DFT results

Cu2CdSiO4 (P-3m1)
functional: PBE+D3(BJ)
calculated band gap: 0.00 eV

Li2TaNbO6 (C2)
functional: PBE0@PBE
calculated band gap: 6.47 eV

stannite-type Cu<sub>2</sub>HgSiTe<sub>4</sub>
functional: DFT-LDA
calculated band gap: 0.00 eV

MgGe3Zn2O6 (P3m1), on the lattice of MgSn3Zn2O6
functional: HSE06 hybrid DFT
calculated band gap: 2.17 eV